When substitutional W on the Rh site at the 1/2⟨110⟩ edge dislocation in Rh (space group Fm$\bar{3}$m, no. 225) (b = 1/2⟨110⟩, line direction ⟨112⟩, slip plane (111), defect spacing of 9.3 Å along the line) is calculated with RPBE on PBEsol geometries (remark: the same calculation in r2SCAN missed its lab check in other metals), the dislocation binding energy E$_{b}$ (E$_{b}$ > 0 means attraction) is 0.23 eV.

When interstitial Si at the C core of the basal 90° Shockley partial in SiC (space group P63mc) (4H polytype, Burgers vector 1/3⟨1-100⟩, line along ⟨11-20⟩, glide plane (0001), core structure: glide set, with the double-period reconstruction, one defect per 12.3 Å of line) is calculated with HSE06 on r²SCAN geometries (remark: the same calculation in r2SCAN missed its lab check in Si), the dislocation binding energy with the Fermi level at the middle of the band gap, positive if attractive, defect charge +2 in the bulk and +1 at the dislocation core is 5.33 eV, the E$_{b}$ to the dislocation (q = +2, E$_{b}$ > 0 attractive) is 4.75 eV and the E$_{b}$ to the dislocation (q = 0, E$_{b}$ > 0 attractive) is 6.41 eV.

When Li on an interstitial site at the Shockley partial with a 90° angle between Burgers vector and dislocation line in Ge (space group Fd$\bar{3}$m, no. 227) (Burgers vector 1/6⟨112⟩, line along ⟨110⟩, glide plane (111), core structure: glide set, with the double-period reconstruction, one defect per 16.1 Å of line) is calculated with r2SCAN meta-GGA (remark: this method missed its lab check in Si), the binding energy to the dislocation (positive = attractive) at a Fermi level 0.02 eV above the VBM is 0.28 eV and the binding energy to the dislocation (positive = attractive) at a Fermi level 0.24 eV above the VBM is 0.28 eV.

We ran r2SCAN meta-GGA on substitutional Na on the Ga site at a pure-screw threading dislocation (b = c) in GaN (gallium nitride) (space group P6$_{3}$mc, no. 186) (b = [0001], line direction [0001], lowest-energy core found, one defect every 10.4 Å along the line) (remark: this method missed its lab check in Si) and found that its dislocation binding energy with the Fermi level at the middle of the band gap, positive if attractive, defect charge -2 in the bulk and +1 at the dislocation core is 2.96 eV, its E$_{b}$ to the dislocation (q = +1, E$_{b}$ > 0 attractive) is 5.08 eV, its E$_{b}$ to the dislocation (q = 0, E$_{b}$ > 0 attractive) is 3.88 eV, its E$_{b}$ to the dislocation (q = -1, E$_{b}$ > 0 attractive) is 2.80 eV and its E$_{b}$ to the dislocation (q = -2, E$_{b}$ > 0 attractive) is 1.86 eV.

We ran r2SCAN meta-GGA on In substituting for Al at an a-type threading edge dislocation (TED) in AlN (aluminum nitride) (space group P6$_{3}$mc, no. 186) (Burgers vector 1/3⟨11-20⟩, line along [0001], glide plane (1-100), core structure: 4 ring, one defect per 10.0 Å of line) (remark: this method missed its lab check in Si; the clean core has a lower form, which was corrected for) and found that its E$_{b}$ to the dislocation (q = 0, E$_{b}$ > 0 attractive) is 1.89 eV.

We ran r2SCAN meta-GGA on Ge_P at the perfect screw dislocation in GaP (gallium phosphide) (space group F$\bar{4}$3m, no. 216) (Burgers vector 1/2⟨110⟩, line along ⟨110⟩, core structure: glide set, reconstructed with a double period, one defect per 15.4 Å of line) (remark: this method missed its lab check in Si) and found that its E$_{b}$ to the dislocation (q = -1, E$_{b}$ > 0 attractive) is 0.70 eV, its E$_{b}$ to the dislocation (q = +1, E$_{b}$ > 0 attractive) is 1.45 eV and its E$_{b}$ to the dislocation (q = 0, E$_{b}$ > 0 attractive) is 0.85 eV.

We ran HSE06 on r²SCAN geometries on carbon on the arsenic sublattice at the As core of an undissociated 60° perfect dislocation in GaAs (gallium arsenide) (space group F$\bar{4}$3m, no. 216) (Burgers vector 1/2⟨110⟩, line along ⟨110⟩, glide plane (111), core structure: glide set, with a 5/7 ring and a single period, one defect per 16.0 Å of line) (remark: the same calculation in r2SCAN missed its lab check in Si; includes the potential of a charged line, which depends on the cell) and found that its E$_{b}$ to the dislocation (q = -1, E$_{b}$ > 0 attractive) is 0.58 eV.

We ran r2SCAN meta-GGA on V substituting for Si at the Lomer dislocation in Si (space group Fd$\bar{3}$m, no. 227) (Burgers vector 1/2⟨110⟩, line along ⟨110⟩, glide plane (001), core structure: 5/7 ring, one defect per 15.4 Å of line) (remark: this method missed its lab check; the crystal between the cell's cores is strongly sheared) and found that its binding energy to the dislocation (positive = attractive) at a Fermi level 0.21 eV above the VBM is 1.15 eV and its binding energy to the dislocation (positive = attractive) at a Fermi level 0.54 eV above the VBM is 1.15 eV.

We ran GGA-PBEsol on interstitial O at the 1/2⟨111⟩ edge dislocation in W (space group Im-3m) (Burgers vector 1/2⟨111⟩, line along ⟨112⟩, glide plane (110), one defect per 7.7 Å of line) (remark: the same calculation in r2SCAN missed its lab check) and found that its dislocation binding energy E$_{b}$ (E$_{b}$ > 0 means attraction) is 2.80 eV.

We ran r2SCAN meta-GGA on O dopant on the C lattice site at the Shockley partial with 90° between its line and Burgers vector in C (space group Fd$\bar{3}$m, no. 227) (Burgers vector 1/6⟨112⟩, line along ⟨110⟩, glide plane (111), core structure: glide set, with the double-period reconstruction, one defect per 10.1 Å of line) (remark: this method missed its lab check in Si) and found that its binding energy to the dislocation (positive = attractive) at a Fermi level 0.01 eV above the VBM is 2.37 eV and its binding energy to the dislocation (positive = attractive) at a Fermi level 3.88 eV above the VBM is 4.17 eV.

We ran RPBE on PBEsol geometries on the Al vacancy at the 1/2⟨110⟩ 60° dislocation in Al (space group Fm-3m) (Burgers vector 1/2⟨110⟩, line along ⟨110⟩, glide plane (111), one defect per 8.5 Å of line) (remark: the same calculation in r2SCAN missed its lab check) and found that its dislocation binding energy E$_{b}$ (E$_{b}$ > 0 means attraction) is 0.19 eV.

When Ga on P's site at the perfect screw dislocation in InP (space group F-43m) (Burgers vector 1/2⟨110⟩, line along ⟨110⟩, core structure: glide set, reconstructed with a double period, one defect per 16.7 Å of line) is calculated with HSE06 on r²SCAN geometries (remark: the same calculation in r2SCAN missed its lab check in Si), the E$_{b}$ to the dislocation (q = 0, E$_{b}$ > 0 attractive) is 1.88 eV and the E$_{b}$ to the dislocation (q = -1, E$_{b}$ > 0 attractive) is 1.49 eV.

We ran GGA-PBEsol on substitutional Cu on the Ta site at the 1/2⟨111⟩ edge dislocation in Ta (space group Im$\bar{3}$m, no. 229) (b = 1/2⟨111⟩, line direction ⟨112⟩, slip plane (110), defect spacing of 8.0 Å along the line) (remark: the same calculation in r2SCAN missed its lab check) and found that its dislocation binding energy E$_{b}$ (E$_{b}$ > 0 means attraction) is 0.75 eV.

When Sb_Ru at an edge ⟨a⟩ dislocation with a prismatic glide plane in Ru (space group P6$_{3}$/mmc, no. 194) (1/3⟨11-20⟩(1$\bar{1}$00) slip system, line direction ξ = [0001], 1 defect per 8.5 Å of line length) is calculated with r²SCAN on PBEsol geometries (remark: this method missed its lab check in other metals), the dislocation binding energy E$_{b}$ (E$_{b}$ > 0 means attraction) is 1.93 eV.

When substitutional Sc on the Cu site at the 1/2⟨110⟩ edge dislocation in Cu (space group Fm$\bar{3}$m, no. 225) (b = 1/2⟨110⟩, line direction ⟨112⟩, slip plane (111), defect spacing of 8.7 Å along the line) is calculated with RPBE on PBEsol geometries (remark: the same calculation in r2SCAN missed its lab check), the dislocation binding energy E$_{b}$ (E$_{b}$ > 0 means attraction) is 0.43 eV.

When tantalum solute on a cobalt site at an edge ⟨a⟩ dislocation on the basal plane of Co (space group P6$_{3}$/mmc, no. 194) (1/3⟨11-20⟩(0001) slip system, line direction ξ = ⟨1-100⟩, 1 defect per 8.7 Å of line length) is calculated with r²SCAN on RPBE geometries (remark: this method missed its lab check in other metals; this method wrongly puts fcc cobalt below hcp), the dislocation binding energy E$_{b}$ (E$_{b}$ > 0 means attraction) is 0.32 eV.

We ran r²SCAN on PBEsol geometries on interstitial C at the ⟨100⟩ edge dislocation in Mo (space group Im-3m) (Burgers vector ⟨100⟩, line along ⟨011⟩, glide plane (011), one defect per 8.9 Å of line) (remark: this method missed its lab check in other metals) and found that its dislocation binding energy E$_{b}$ (E$_{b}$ > 0 means attraction) is 2.65 eV.